Crystal; Symmetry; Case; Theory; Remark; Result
single F atom inserted into amorphous Ru80P20; -; 1 cell, minimum-energy site, neighbor distances d(Ru) = 2.17, 2.25, 2.45, 2.47 Å, excl. ZPE; DFT (r2SCAN); "not checked against measurements; a most stable site has a host atom moved to another place, and a lower one may have been missed; a learned potential made the glass"; lowest site solution energy per atom referenced to gaseous F2 -0.92 eV
RhSi; Pnma; dissolved Al, rich limits set by the pure elements or spontaneous vacancies, ignoring other compounds; RPBE on r²SCAN geometries; not checked against measurements; "activation energy for interstitial diffusion at equilibrium under Rh-rich conditions, referenced to the most stable site 3.52 eV; activation energy for interstitial diffusion at equilibrium under Si-rich conditions, referenced to the most stable site 2.06 eV"
GaAs; -; Bi-for-Ga substitution, charge +2, atom: As with 3 Ga at 2.48 Å and 1 Bi at 2.70 Å, 2.7 Å from the defect; r²SCAN ΔSCF; "such values missed their lab check; one k-point can split like atoms by about 0.3 eV"; initial-state contribution to the As 3d core-level shift relative to the perfect crystal 1.06 eV
4H-SiC; -; Mg-for-Si substitution, 4H stacking, defect charge -1, approximate C3v local symmetry; RPBE at r²SCAN's lattice; -; mean bond length d_Mg–C from the defect Mg to its 3 nearest C atoms (96-atom host supercell, 1×1×1 k-mesh) 2.079 Å
cubic Y2O3; Ia-3; N on O's site next to N on O's site, charge +2, spin 1, about C2 symmetry, nucleus: N with 1 N at 1.27 Å and 3 Y at 2.36 to 2.58 Å, part of the defect and with the most spin, mean of 2 alike; hybrid DFT (HSE06); -; "¹⁴N isotropic hyperfine coupling constant 10.5 MHz; dipolar hyperfine coupling T of ¹⁴N (A∥ = A_iso + 2T) -11.0 MHz; ¹⁴N quadrupole coupling constant e²qQ/h 0.78 MHz; asymmetry parameter η 0.33; Voronoi spin population of the atom 0.859 electrons; s-orbital spin population in the atom's PAW sphere 0.017 electrons"
α-cristobalite SiO2(101) with 4.9 single silanols per nm²; -; "band of the rock of CH3 bonded to Si (mixed with the antisymmetric Si-C stretch of CH3 bonded to Si; the 2nd highest in wavenumber of 3 such; 2 modes per cell) at the reacting site before the step O-SiMe3* + AlCl3 → O-AlCl2* + SiMe3Cl (earlier: SiMe3(NMe2) binds at O-H and loses NMe2 as HNMe2), 1.6 nm² cell"; rev-vdW-DF2; such values missed their lab check in r2SCAN+rVV10; harmonic freq. (intensity-weighted avg.) 748 cm^-1
amorphous In-Ga-Zn oxide (In:Ga:Zn = 2:3:1); -; O atom (neighbours Ga at 1.82 Å (which has 4 O), Zn at 1.94 Å (4 O), In at 2.13 Å (5 O)), defect-free, quenched sample 5, 1 eV broadening, energy scale calibrated to ZnO's measured peak; r²SCAN with a full core hole; "such values missed their lab check; a learned potential made the glass"; "O K-edge absorption onset at a cross section of 0.25 Mb 532.14 eV; normalized first moment of the O K-edge XAS spectrum over 528–548 eV 538.46 eV; oxygen K-edge absorption peak energy (1st of 2 peaks) 533.5 eV; energy of the 2nd of 2 peaks in the O K-edge XANES 536.8 eV"
the reaction NiCp(NO)* → Ni(NO)* + (Cp)* on Ni/Si-terminated NiSi(111) precovered with 4.3 I per nm²; -; 1.16 nm² cell; r²SCAN+rVV10//rev-vdW-DF2; "the same calculation in rev-vdW-DF2 missed its lab check on clean surfaces' barriers; the saddle has no imaginary mode on a rigid slab; the layer rearranges into a higher form than its reference, and a lower one may exist; DFT didn't follow the whole path; the saddle is mainly another motion than the bond's breaking; further bonds break past the saddle"; "saddle-point energy with respect to the gaseous reactant -0.76 eV; coverage-induced shift of the transition-state energy from its clean-surface value, both relative to the gas phase 1.26 eV"
gas-phase reaction Ta(OH)3Cl2 + H2O → Ta(OH)4Cl + HCl; -; -; transition-state theory with Eckart tunneling on CCSD(T)//ωB97X-D3(BJ); "the same calculation in ωB97M-V missed its lab check on rates; its basis overbinds saddles with such heavy atoms, so the barrier is probably too low"; "log₁₀ of the second-order rate constant (cm³ molecule⁻¹ s⁻¹) in the infinite-pressure limit at 100 °C -14.8; log₁₀ of the second-order rate constant (cm³ molecule⁻¹ s⁻¹) in the infinite-pressure limit at 200 °C -14.5; log₁₀ of the second-order rate constant (cm³ molecule⁻¹ s⁻¹) in the infinite-pressure limit at 300 °C -14.3; log₁₀ of the second-order rate constant (cm³ molecule⁻¹ s⁻¹) in the infinite-pressure limit at 400 °C -14.1"
an O vacancy holding one H in amorphous Ga-Sn-Zn oxide (Ga:Sn:Zn = 1:2:4); -; Fermi level at the conduction band minimum, against ½O2 and ½H2; HSE06 (relaxed in HSE06); "a learned potential made the glass; not checked against measurements; some of its traps are shallow in r2SCAN, and may ionise in a larger cell; at some sites another trap is over 1 eV lower"; standard deviation of the defect formation energy across sites (q = -1) 0.41 eV
zircon (ZrSiO4); -; N-for-O substitution, spin-polarized, total moment 1 μB at charge state +2 and 0 μB at charge state +1, not the lowest-energy structure but a metastable one at charge state +2; DFT (r2SCAN); "one charge is never the lowest (negative U); the same atoms are lower as another defect; the spin is unsure"; "mass-weighted atomic displacement between the relaxed +2 and +1 charge states 1.91 amu^½ Å; maximum atomic displacement between charge states +2 and +1 0.19 Å"
pre-reactive complex for the protonolysis reaction Ta(CH3O)2I3 + CH3OH → Ta(CH3O)3I2 + HI in the gas phase; -; singlet spin state; ωB97X-D3(BJ); -; "r(Ta–I) of the scissile bond 2.76 Å; Mayer bond index of the Ta-I bond that the reaction cleaves 0.90; r(H–O) of the scissile bond 0.97 Å; Mayer bond index of the H-O bond that the reaction cleaves 0.90; r(Ta–O) for the bond made in the reaction 2.29 Å; Ta–O Mayer BO (bond made in the reaction) 0.36"
Ni2Al3; P-3m1; Y migration by the vacancy mechanism, on Ni's site, paired with a vacancy of Ni; RPBE on r²SCAN geometries; the same calculation in r2SCAN missed its lab check; activation energy of diffusion at a fixed vacancy concentration 1.42 eV
AlN; -; Co-for-Al substitution, charge -1, spin 3/2, about C3v symmetry, nucleus: Al with 4 N at 1.84 to 1.91 Å, 3.11 Å from the atom with the most spin, mean of 6 alike; DD-PBE0 on HSE06 geometries; -; "²⁷Al CQ -4.67 MHz; Voronoi spin population of the atom 0.006 electrons"
BH2 on O-precovered Ru(0001) (11.8 O/nm²); -; 1.02 nm² of surface per periodic cell; rev-vdW-DF2; -; "total net Bader charge summed over the adsorbate atoms 0.06 e; ΔΦ (after minus before adsorption) -0.11 eV; largest harmonic frequency of the adsorbed species 2591 cm^-1"
one Pt adatom on strained Co(0001) (εxx = εyy = +1.5%); -; -; transition-state theory on r²SCAN+rVV10 with RPBE's prefactor; not checked against measurements; rate constant k_hop(25 °C) per path, easiest direction 4e+10 s⁻¹